Simulation summary

Compound	Symmetry	System	Functional	Remark	Result
CoZnTe2	P-3m1	(10-10) surface, 14.5 Å film	DFT-PBEsol	-	electronic density of states near the Fermi level (within about 0.2 eV) 0.599 states/eV per atom
BrCrS	Pmmn	freestanding sheet, 2L	DFT-r2SCAN	-	highest spin moment of any atom 3.051 μ_B
CaCr4MgO8	F-43m	-	DFT-PBE	not the ground state	magnetic moment 0.86 μB/atom
InSn2	P21	-	DFT-PBEsol	-	electronic density of states near the Fermi level (within about 0.4 eV) 0.541 states/eV per atom